DFT-PBEsol gives In2PdSr (space group Cmcm, no. 63) (r2SCAN structure, axes a < c < b) a ballistic conductance per unit area across the (001) plane of 0.480 ×10¹⁵ S/m², a ballistic conductance per unit area across the (100) plane of 0.409 ×10¹⁵ S/m², a ballistic conductance per unit area across the (010) plane of 0.377 ×10¹⁵ S/m², a ballistic conductance per unit area across the (110) plane of 0.409 ×10¹⁵ S/m², a ballistic conductance per unit area across the (101) plane of 0.427 ×10¹⁵ S/m² and a ballistic conductance per unit area across the (011) plane of 0.468 ×10¹⁵ S/m².

DFT-HSE06 gives Ti2SnC MAX phase (space group P63/mmc) (r2SCAN structure) a ballistic conductance per unit area across the (0001) plane of 0.315 ×10¹⁵ S/m², a ballistic conductance per unit area across the (10-10) plane of 0.641 ×10¹⁵ S/m², a ballistic conductance per unit area across the (11-20) plane of 0.642 ×10¹⁵ S/m² and a ballistic conductance per unit area across the (10-11) plane of 0.644 ×10¹⁵ S/m².

r²SCAN + spin-orbit coupling gives PdNbSi (space group Pnma, no. 62) (r2SCAN structure, axes b < a < c) a ballistic conductance per unit area across the (001) plane of 0.407 ×10¹⁵ S/m², a ballistic conductance per unit area across the (100) plane of 0.392 ×10¹⁵ S/m², a ballistic conductance per unit area across the (010) plane of 0.375 ×10¹⁵ S/m², a ballistic conductance per unit area across the (110) plane of 0.372 ×10¹⁵ S/m², a ballistic conductance per unit area across the (101) plane of 0.409 ×10¹⁵ S/m² and a ballistic conductance per unit area across the (011) plane of 0.375 ×10¹⁵ S/m².

LAK gives NiCaN (space group P42/mmc, no. 131) (remark: not checked against measurements) a ballistic conductance per unit area across the (001) plane of 0.0641 ×10¹⁵ S/m², a ballistic conductance per unit area across the (100) plane of 0.606 ×10¹⁵ S/m², a ballistic conductance per unit area across the (110) plane of 0.740 ×10¹⁵ S/m², a ballistic conductance per unit area across the (101) plane of 0.543 ×10¹⁵ S/m², a ballistic conductance per unit area across the (111) plane of 0.698 ×10¹⁵ S/m² and an orientation-averaged ballistic conductance per unit area of 0.539 ×10¹⁵ S/m².

r²SCAN + spin-orbit coupling predicts that B2 AuMg (space group Pm-3m, no. 221) (remark: not checked against measurements) has a ballistic conductance per unit area across the (001) plane of 0.800 ×10¹⁵ S/m², a ballistic conductance per unit area across the (110) plane of 0.836 ×10¹⁵ S/m², a ballistic conductance per unit area across the (111) plane of 0.879 ×10¹⁵ S/m² and an orientation-averaged ballistic conductance per unit area of 0.836 ×10¹⁵ S/m².

DFT-HSE06 gives Os3ScB4 (space group Cmcm, no. 63) (r2SCAN structure, axes a < c < b) a ballistic conductance per unit area across the (111) plane of 0.271 ×10¹⁵ S/m².

LAK predicts that ZnPd5P (space group P4/mmm, no. 123) (remark: not checked against measurements) has a ballistic conductance per unit area across the (001) plane of 0.539 ×10¹⁵ S/m², a ballistic conductance per unit area across the (100) plane of 0.420 ×10¹⁵ S/m², a ballistic conductance per unit area across the (110) plane of 0.462 ×10¹⁵ S/m², a ballistic conductance per unit area across the (101) plane of 0.484 ×10¹⁵ S/m², a ballistic conductance per unit area across the (111) plane of 0.487 ×10¹⁵ S/m² and an orientation-averaged ballistic conductance per unit area of 0.491 ×10¹⁵ S/m².

DFT-r2SCAN predicts that Zr5CuSn3 (space group P63/mcm) (r2SCAN structure) has a ballistic conductance per unit area across the (0001) plane of 0.535 ×10¹⁵ S/m², a ballistic conductance per unit area across the (10-10) plane of 0.248 ×10¹⁵ S/m², a ballistic conductance per unit area across the (11-20) plane of 0.249 ×10¹⁵ S/m² and a ballistic conductance per unit area across the (10-11) plane of 0.457 ×10¹⁵ S/m².

r²SCAN + spin-orbit coupling predicts that La2Zn5Pb (space group Cmcm) (r2SCAN structure, axes a < c < b) has a ballistic conductance per unit area across the (001) plane of 0.235 ×10¹⁵ S/m², a ballistic conductance per unit area across the (100) plane of 0.380 ×10¹⁵ S/m², a ballistic conductance per unit area across the (010) plane of 0.178 ×10¹⁵ S/m², a ballistic conductance per unit area across the (110) plane of 0.370 ×10¹⁵ S/m², a ballistic conductance per unit area across the (101) plane of 0.357 ×10¹⁵ S/m² and a ballistic conductance per unit area across the (011) plane of 0.227 ×10¹⁵ S/m².

DFT-PBEsol gives Cu3P (space group P-3m1, no. 164) (r2SCAN structure) (remark: the lattice has imaginary phonons at 295 K in one or more functionals) a ballistic conductance per unit area across the (0001) plane of 0.482 ×10¹⁵ S/m², a ballistic conductance per unit area across the (10-10) plane of 0.594 ×10¹⁵ S/m², a ballistic conductance per unit area across the (11-20) plane of 0.588 ×10¹⁵ S/m² and a ballistic conductance per unit area across the (10-11) plane of 0.595 ×10¹⁵ S/m².

DFT-r2SCAN predicts that LuZnSn2 (space group P4/nmm) (r2SCAN structure) has a ballistic conductance per unit area across the (001) plane of 0.413 ×10¹⁵ S/m², a ballistic conductance per unit area across the (100) plane of 0.595 ×10¹⁵ S/m², a ballistic conductance per unit area across the (110) plane of 0.551 ×10¹⁵ S/m², a ballistic conductance per unit area across the (101) plane of 0.572 ×10¹⁵ S/m² and a ballistic conductance per unit area across the (111) plane of 0.541 ×10¹⁵ S/m².

DFT-PBEsol gives LiTl (space group Pm-3m) (r2SCAN structure) a ballistic conductance per unit area across the (001) plane of 0.789 ×10¹⁵ S/m², a ballistic conductance per unit area across the (110) plane of 0.879 ×10¹⁵ S/m² and a ballistic conductance per unit area across the (111) plane of 0.938 ×10¹⁵ S/m².

DFT-HSE06 predicts that GaPdY (space group Pnma, no. 62) (r2SCAN structure, axes b < a < c) has a ballistic conductance per unit area across the (111) plane of 0.484 ×10¹⁵ S/m².

r²SCAN + spin-orbit coupling gives AgCa (space group Cmcm, no. 63) (r2SCAN structure, axes a < c < b) a ballistic conductance per unit area across the (111) plane of 0.573 ×10¹⁵ S/m².

r²SCAN + spin-orbit coupling predicts that AgSr (space group Pnma, no. 62) (r2SCAN structure, axes b < c < a) has a ballistic conductance per unit area across the (111) plane of 0.342 ×10¹⁵ S/m².

LAK predicts that MnP-type IrSi (space group Pnma) (r2SCAN structure, axes b < a < c) (remark: the lattice has imaginary phonons at 295 K in one or more functionals) has a ballistic conductance per unit area across the (001) plane of 0.308 ×10¹⁵ S/m², a ballistic conductance per unit area across the (100) plane of 0.182 ×10¹⁵ S/m², a ballistic conductance per unit area across the (010) plane of 0.685 ×10¹⁵ S/m², a ballistic conductance per unit area across the (110) plane of 0.597 ×10¹⁵ S/m², a ballistic conductance per unit area across the (101) plane of 0.235 ×10¹⁵ S/m² and a ballistic conductance per unit area across the (011) plane of 0.634 ×10¹⁵ S/m².

DFT-HSE06 gives rock-salt ZrC (space group Fm-3m) (r2SCAN structure) a ballistic conductance per unit area across the (001) plane of 0.217 ×10¹⁵ S/m², a ballistic conductance per unit area across the (110) plane of 0.229 ×10¹⁵ S/m² and a ballistic conductance per unit area across the (111) plane of 0.240 ×10¹⁵ S/m².

r²SCAN + spin-orbit coupling gives IrO2 (space group P42/mnm, no. 136) (remark: not checked against measurements) a ballistic conductance per unit area across the (001) plane of 0.437 ×10¹⁵ S/m², a ballistic conductance per unit area across the (100) plane of 0.545 ×10¹⁵ S/m², a ballistic conductance per unit area across the (110) plane of 0.540 ×10¹⁵ S/m², a ballistic conductance per unit area across the (101) plane of 0.485 ×10¹⁵ S/m², a ballistic conductance per unit area across the (111) plane of 0.512 ×10¹⁵ S/m² and an orientation-averaged ballistic conductance per unit area of 0.519 ×10¹⁵ S/m².

DFT-HSE06 predicts that CaCu4Al8 (space group I4/mmm) (r2SCAN structure) has a ballistic conductance per unit area across the (001) plane of 0.375 ×10¹⁵ S/m², a ballistic conductance per unit area across the (100) plane of 0.383 ×10¹⁵ S/m², a ballistic conductance per unit area across the (110) plane of 0.424 ×10¹⁵ S/m², a ballistic conductance per unit area across the (101) plane of 0.389 ×10¹⁵ S/m² and a ballistic conductance per unit area across the (111) plane of 0.406 ×10¹⁵ S/m².

r²SCAN + spin-orbit coupling gives Cu4NaSb2 (space group R-3m, no. 166) (r2SCAN structure) a ballistic conductance per unit area across the (0001) plane of 0.0458 ×10¹⁵ S/m², a ballistic conductance per unit area across the (10-10) plane of 0.462 ×10¹⁵ S/m², a ballistic conductance per unit area across the (11-20) plane of 0.438 ×10¹⁵ S/m² and a ballistic conductance per unit area across the (10-11) plane of 0.457 ×10¹⁵ S/m².

DFT-HSE06 gives NiSc2 (space group Fd-3m, no. 227) (r2SCAN structure) a ballistic conductance per unit area across the (001) plane of 0.282 ×10¹⁵ S/m², a ballistic conductance per unit area across the (110) plane of 0.291 ×10¹⁵ S/m² and a ballistic conductance per unit area across the (111) plane of 0.290 ×10¹⁵ S/m².

DFT-HSE06 predicts that Re3Ge7 (space group Cmcm, no. 63) (r2SCAN structure, axes a < b < c) has a ballistic conductance per unit area across the (001) plane of 0.0450 ×10¹⁵ S/m², a ballistic conductance per unit area across the (100) plane of 0.156 ×10¹⁵ S/m², a ballistic conductance per unit area across the (010) plane of 0.0512 ×10¹⁵ S/m², a ballistic conductance per unit area across the (110) plane of 0.147 ×10¹⁵ S/m², a ballistic conductance per unit area across the (101) plane of 0.155 ×10¹⁵ S/m² and a ballistic conductance per unit area across the (011) plane of 0.0502 ×10¹⁵ S/m².

DFT-HSE06 gives HfAs2 (space group Pnma, no. 62) (r2SCAN structure, axes b < a < c) a ballistic conductance per unit area across the (001) plane of 0.0465 ×10¹⁵ S/m², a ballistic conductance per unit area across the (100) plane of 0.0803 ×10¹⁵ S/m², a ballistic conductance per unit area across the (010) plane of 0.0628 ×10¹⁵ S/m², a ballistic conductance per unit area across the (110) plane of 0.0681 ×10¹⁵ S/m², a ballistic conductance per unit area across the (101) plane of 0.0708 ×10¹⁵ S/m² and a ballistic conductance per unit area across the (011) plane of 0.0616 ×10¹⁵ S/m².

DFT-HSE06 predicts that 6H-AlCaSi (r2SCAN structure) has a ballistic conductance per unit area across the (0001) plane of 0.168 ×10¹⁵ S/m², a ballistic conductance per unit area across the (10-10) plane of 0.372 ×10¹⁵ S/m², a ballistic conductance per unit area across the (11-20) plane of 0.370 ×10¹⁵ S/m² and a ballistic conductance per unit area across the (10-11) plane of 0.370 ×10¹⁵ S/m².

DFT-PBEsol predicts that Ga3Re (space group P42/mnm, no. 136) (r2SCAN structure) has a ballistic conductance per unit area across the (001) plane of 0.226 ×10¹⁵ S/m², a ballistic conductance per unit area across the (100) plane of 0.243 ×10¹⁵ S/m², a ballistic conductance per unit area across the (110) plane of 0.232 ×10¹⁵ S/m², a ballistic conductance per unit area across the (101) plane of 0.241 ×10¹⁵ S/m² and a ballistic conductance per unit area across the (111) plane of 0.242 ×10¹⁵ S/m².

DFT-HSE06 predicts that OsHfSi (space group Ima2, no. 46) (r2SCAN structure, axes c < a < b) has a ballistic conductance per unit area across the (111) plane of 0.224 ×10¹⁵ S/m².

RPBE gives ZrSi2 (space group Cmcm, no. 63) (remark: not checked against measurements) a ballistic conductance per unit area across the (001) plane of 0.375 ×10¹⁵ S/m², a ballistic conductance per unit area across the (100) plane of 0.331 ×10¹⁵ S/m², a ballistic conductance per unit area across the (010) plane of 0.209 ×10¹⁵ S/m², a ballistic conductance per unit area across the (110) plane of 0.327 ×10¹⁵ S/m², a ballistic conductance per unit area across the (101) plane of 0.346 ×10¹⁵ S/m² and a ballistic conductance per unit area across the (011) plane of 0.369 ×10¹⁵ S/m².

DFT-HSE06 predicts that Sn2NiLa (space group Cmcm, no. 63) (r2SCAN structure, axes a < c < b) has a ballistic conductance per unit area across the (001) plane of 0.456 ×10¹⁵ S/m², a ballistic conductance per unit area across the (100) plane of 0.429 ×10¹⁵ S/m², a ballistic conductance per unit area across the (010) plane of 0.354 ×10¹⁵ S/m², a ballistic conductance per unit area across the (110) plane of 0.430 ×10¹⁵ S/m², a ballistic conductance per unit area across the (101) plane of 0.438 ×10¹⁵ S/m² and a ballistic conductance per unit area across the (011) plane of 0.455 ×10¹⁵ S/m².

DFT-r2SCAN gives LiLaSn2 (space group Cmcm) (r2SCAN structure, axes c < a < b) a ballistic conductance per unit area across the (111) plane of 0.257 ×10¹⁵ S/m².

RPBE predicts that hcp Ti (remark: not checked against measurements; the lattice has imaginary phonons at 295 K in one or more functionals) has a ballistic conductance per unit area across the (0001) plane of 0.686 ×10¹⁵ S/m², a ballistic conductance per unit area across the (10-10) plane of 0.597 ×10¹⁵ S/m², a ballistic conductance per unit area across the (11-20) plane of 0.615 ×10¹⁵ S/m², a ballistic conductance per unit area across the (10-11) plane of 0.622 ×10¹⁵ S/m² and an orientation-averaged ballistic conductance per unit area of 0.632 ×10¹⁵ S/m².

LAK gives ZrPtGa (space group P-62m) (r2SCAN structure) a ballistic conductance per unit area across the (0001) plane of 0.528 ×10¹⁵ S/m², a ballistic conductance per unit area across the (10-10) plane of 0.0602 ×10¹⁵ S/m², a ballistic conductance per unit area across the (11-20) plane of 0.0596 ×10¹⁵ S/m² and a ballistic conductance per unit area across the (10-11) plane of 0.456 ×10¹⁵ S/m².

DFT-HSE06 predicts that Tl5Y3 (space group Cmcm, no. 63) (r2SCAN structure, axes b < a < c) has a ballistic conductance per unit area across the (111) plane of 0.315 ×10¹⁵ S/m².